Calculations on arsenic-doped 4H-SiC (P6_3mc) containing 1.3×10²¹ cm⁻³ of substitutional As_C (2.78% of that sublattice) (dopants: neutral and periodic, site: hexagonal, neighbors: 4 Si, lattice: undoped r2SCAN, site symmetry: 3m, SOC: off) with TASK on r2SCAN geometries (remark: not checked against measurements; another form is close in energy, and other methods may prefer it) yield an E_F relative to the CB edge of 0.377 eV.
Calculations on the transition state for B diffusion into Al-terminated RuAl(100) (1.4 B/nm², most stable subsurface site at depth ≤ 2.15 Å ↔ most stable site at depth 2.15–4.3 Å) with rev-vdW-DF2 yield a greatest distance moved by a host atom of 0.88 Å and an elastic strain energy stored in the host lattice of 2.56 eV.
With scalar-relativistic LDA, we obtain for an isolated pair of neutral Co and Tl atoms (lowest electronic state found, classical scattering by the repulsive part of the potential, by centre-of-mass energy) (remark: not checked against measurements) a MTCS at 100 eV of 4.62 Å², a MTCS at 300 eV of 2.94 Å², a MTCS at 1000 eV of 1.65 Å² and a MTCS at 3000 eV of 0.920 Å².
With r2SCAN with half a core hole, we obtain for an O atom (of a hydroxyl; neighbours In at 2.18 Å (which has 5 O), In at 2.20 Å (6 O), In at 2.25 Å (5 O); H at 0.972 Å; 0.97 Å from the defect) at interstitial H (charge +1; as a hydroxyl; nearest metals In at 2.6 Å, In at 2.6 Å, In at 2.7 Å, In at 3.1 Å and In at 3.3 Å) in In2O3 in the amorphous phase (remark: such values missed their lab check; a learned potential made the glass) an O K-edge onset energy relative to that of the same atom in the defect-free cell of 2.65 eV and a centre-of-gravity shift of the O K-edge absorption spectrum with respect to the same atom in the defect-free cell of 1.51 eV.
With rev-vdW-DF2, we obtain for the bond scission of adsorbed Ir(CH2CHCH2) that gives Ir(CH2CHCH)* and H* on iridium (111) (remark: this method puts whole depositions too far uphill) an energy of reaction with all species adsorbed separately of 0.27 eV.
Calculations on iridium in an interstitial position in monoclinic HfO2 (P21/c, No. 14) (net magnetization 1 μB (q = 0), 0 μB (q = -1), metastable geometry for q = 0) with hybrid DFT (HSE06) (remark: one charge is never the lowest (negative U); the host also self-traps holes; such barriers missed their lab check, and real ones can be far lower) yield a ΔE_b for h⁺ capture (Marcus), initial charge state -1 of 1.25 eV.
With r2SCAN+rVV10, we obtain for Ti5 cluster on freestanding monolayer MoS2 with one in 16 top S atoms missing (minimum-energy configuration found, non-reacted with the surface) (remark: this method missed its lab check; rests on an intact structure that is metastable against reacting with the surface; the flat form isn't level) a formation energy per atom with respect to bulk metal of 1.02 eV and an average binding energy per atom of the supported cluster, free-atom reference (positive = bound) of 3.86 eV.
With rev-vdW-DF2, we obtain for adsorbed MoO2Cl2 on the Mo–Si-terminated t-MoSi2(110) surface (t = tetragonal) (remark: this method missed its lab check on binding energies) a harmonic-oscillator adsorption free energy at 10 Pa, 200 °C of -2.24 eV, a harmonic-oscillator adsorption free energy at 10 Pa, 300 °C of -1.95 eV and a harmonic-oscillator adsorption free energy at 10 Pa, 400 °C of -1.66 eV.
Calculations on copper on the barium site in tetragonal TiBaO3 (P4mm, No. 99) (Δμ_i = 0 for all elements, relative to the elemental phases) with r2SCAN with HSE06 band edges (remark: the perfect host is probably unstable at 0 K; not checked against measurements) yield an energy of defect formation with the Fermi level at the gap centre of 6.49 eV and an energetically most favorable charge state, Fermi level halfway between VBM and CBM of 0.00 e.
Calculations on NH3/α-Al2O3(0001) (clean surface) (molecularly adsorbed at 0.73 per nm²) with HSE06-D3//r2SCAN+rVV10 yield an E_ads (negative for stable adsorption) of -1.84 eV.
With r2SCAN molecular dynamics, we obtain for the recoil ejection of Cl from the surface of H-terminated Si0.5Ge0.5(100)-(2×1) (one H per dimer atom) after addition of 4.9 HCl per nm² (outermost Cl coordinated to 1 Si of the surface, one run after a 4.294 eV kick straight out along the normal, lateral cell area 1.22 nm², 0 K) a kinetic energy of the chlorine atom's motion normal to the surface at 10.64 fs into the trajectory of 3.69 eV, a kinetic energy of the chlorine atom's motion normal to the surface at 23.37 fs into the trajectory of 2.48 eV, a kinetic energy of the chlorine atom's motion normal to the surface at 38.77 fs into the trajectory of 1.23 eV, a kinetic energy of the chlorine atom's motion normal to the surface at 80.57 fs into the trajectory of 0.05 eV and a kinetic energy of the chlorine atom's motion normal to the surface at 131.17 fs into the trajectory of 0.02 eV.
Calculations on an isolated neutral Co–Co atom pair (lowest-energy state found, with respect to the isolated atoms) with scalar-relativistic PBE0 (remark: not checked against measurements) yield an interatomic potential energy U(r) at r = 2 Å of -0.746 eV.
Calculations on an MFM capacitor at 0 V (ferroelectric: tetragonal P4mm BaTiO3 (001), both electrodes: Ir (001)) (16 cation planes thick, ending in TiO2 below and BaO above, fcc Ir strained to fit the film, abrupt single-domain model) with LDA on r2SCAN+rVV10 geometries (remark: not checked against measurements; a band edge may be pinned at the Fermi level; carriers spilled into the film in r2SCAN+rVV10, so barriers and fields reflect a pinned band edge, not the interface; such voltages were far off in lab checks, mostly with the wrong sign) yield a built-in bias V_bi (TE minus BE electron barrier, D = 0) of 0.24 V.
With transition-state theory on rev-vdW-DF2//r2SCAN+rVV10, we obtain for MoCl5 adsorbed on a full inhibitor layer of (dimethylamino)trimethylsilane (bound by SiMe3(NMe2) → SiC5H14N* + ½ H2; 1.8 per nm²), less one molecule per cell, on bare Pt(111) (1.67 nm² cell, gas at 10 Pa) (remark: not checked against measurements; its electronic state is in doubt; with estimated vibrations) a log10 of the equilibrium fractional coverage by the intact molecule at 400 °C, ignoring reactions of 0.0.
Calculations on hexagonal AlN (layered, sheets fixed flat) with an average Y cation-site occupancy of 8.33% and the dopants limited to every second layer perpendicular to c (Al44Y4N48 supercell, cell shape and volume relaxed to zero stress) with r2SCAN+rVV10 yield a volume per cation of 20.67 Å³ and a c/a ratio of 1.279.
Calculations on germanium-doped tetragonal-phase Hf0.25Zr0.75O2 (P42/nmc), doping level 3.12% of cation sites (no applied stress, one SQS realization with cell contents Zr24Hf7GeO64) with DFT (r2SCAN) (remark: not checked against measurements) yield a smallest pseudocubic lattice constant of 5.079 Å, a middle pseudocubic lattice parameter of 5.080 Å and a largest pseudocubic lattice parameter of 5.220 Å.
With RPBE//rev-vdW-DF2, we obtain for SiClF* dissociation into SiCl* and F* on Si-terminated C54 TiSi2(111) with 17.6 Si adatoms per nm² (supercell area of 1.36 nm²) (remark: the surface itself rearranges; the layer rearranges into a lower form than its reference; the layer has a lower arrangement that the search missed; the search may have missed a lower arrangement of the layer) an E_a from the adsorbed reactant of 1.12 eV.
With DFT (r2SCAN), we obtain for hexagonal Ru (P63/mmc, No. 194) (strained along the (0001) plane normal, no lateral cell relaxation) (remark: past the first instability in r2SCAN) a Cauchy stress at 9% tensile strain of 43.1 GPa, a Cauchy stress at 12% tensile strain of 50.8 GPa, a Cauchy stress at 15% tensile strain of 55.6 GPa, a Cauchy stress at 18% tensile strain of 57.4 GPa, a Cauchy stress at 21% tensile strain of 57.0 GPa and a Cauchy stress at 24% tensile strain of 55.3 GPa.
Calculations on the reaction Ti(C2H5)Br3* → TiBr3* + C2H5* on Al-terminated γ-TiAl(110) with rev-vdW-DF2 (remark: this method missed its lab check) yield an E_a from the adsorbed reactant of 0.67 eV.
Calculations on a complex of hydrogen in an interstitial position and a carbon-on-silicon antisite defect in 4H-SiC (Si(h) site, total magnetization 0 μ_B (q = +1) and 1 μ_B (q = 0), metastable structure at q = +1) with DD-r2SCAN (remark: such values missed their lab check) yield a vertical emission energy for radiative electron capture at charge state +1 of 1.66 eV, a vertical photoionization energy for electron emission from charge state 0 of 2.36 eV, a vertical emission energy for recombination of a valence band hole with the defect in charge state 0 of 1.14 eV and a vertical optical transition energy for hole ionization at q = +1 of 1.84 eV.
Calculations on gaseous ZnMeEt (name: ethyl(methyl)zinc) with ωB97X-D3(BJ) yield a Hirshfeld charge of the zinc atom of 0.50 e, a methyl ligand Hirshfeld charge q(Me) of -0.25 e and a Hirshfeld charge on the ethyl group of -0.25 e.
With PBE0-D3(BJ)//ωB97X-D3(BJ), we obtain for the gas-phase dissociation Nb(NMe2)5 → Nb(NMe2)4 + NMe2 (remark: not checked against measurements) a bond dissociation energy at 0 K of 1.98 eV.
Calculations on the gas-phase reaction TiCp2Cl2 → TiCpCl2 + Cp with a collision-limit estimate on ωB97M(2)//PBE0-D3(BJ) (remark: not checked against measurements) yield a log10 of an upper bound on the high-pressure rate constant in s⁻¹ at 200 °C of -7.8, a log10 of an upper bound on the high-pressure rate constant in s⁻¹ at 300 °C of -2.7 and a log10 of an upper bound on the high-pressure rate constant in s⁻¹ at 400 °C of 0.8.
Calculations on hydrogen in an interstitial position in cubic AlMo3 (Pm-3n, No. 223) (energetically preferred site, H with 3 Mo and 1 Al neighbors) with DFT (r2SCAN) yield a H Bader charge of -0.64 e and a H Bader volume of 4.1 Å³.